Simulation summary

PET-OMAD-S (machine-learned potential) run on rhombohedral BeHg3S2Se2 (#160) (remark: without LO-TO splitting) finished: maximum zone-center phonon frequency (no LO-TO splitting) = 536 cm-1
MACE-MPA-0 (machine-learned potential) run on La3YIn4 (P4/mmm) (remark: without LO-TO splitting) finished: maximum zone-center phonon frequency (no LO-TO splitting) = 124 cm-1
PET-OMat-S (machine-learned potential) run on monoclinic Cu2MgSiSSe3 (#8) (remark: without LO-TO splitting) finished: maximum zone-center phonon frequency (no LO-TO splitting) = 442 cm-1
MACE-MPA-0+D3(BJ) (machine-learned potential) run on tetragonal AgSc4AlSe8 (#111) (remark: without LO-TO splitting) finished: maximum zone-center phonon frequency (no LO-TO splitting) = 313 cm-1
HSE run on rhombohedral AlBN2 (#160) (remark: without LO-TO splitting) finished: maximum zone-center phonon frequency (no LO-TO splitting) = 1049 cm-1
Stillinger-Weber (force field) run on trigonal Hg6SSeTe4 (#156) (remark: without LO-TO splitting) finished: maximum zone-center phonon frequency (no LO-TO splitting) = 316 cm-1
GGA-PBEsol run on tetragonal TaRhAl5 (#123) (remark: without LO-TO splitting) finished: maximum zone-center phonon frequency (no LO-TO splitting) = 364 cm-1
GGA-PBEsol run on tetragonal Cs2InBr5 (#123) (remark: without LO-TO splitting) finished: maximum zone-center phonon frequency (no LO-TO splitting) = 193 cm-1
Stillinger-Weber (force field) run on Hg4S3Te (Pm) (remark: without LO-TO splitting) finished: maximum zone-center phonon frequency (no LO-TO splitting) = 344 cm-1
GGA-PBEsol run on cubic VMnFe4 (#216) (remark: doubtful; without LO-TO splitting) finished: maximum zone-center phonon frequency (no LO-TO splitting) = 466 cm-1
PET-OMAD-S (machine-learned potential) run on tetragonal LaPd2Al2 (#129), biaxial ε_∥ = +1%, (001) plane (remark: without LO-TO splitting) finished: maximum zone-center phonon frequency (no LO-TO splitting) = 293 cm-1
PET-OMat-S (machine-learned potential) run on tetragonal Mn8Sn (#139) (remark: without LO-TO splitting) finished: maximum zone-center phonon frequency (no LO-TO splitting) = 313 cm-1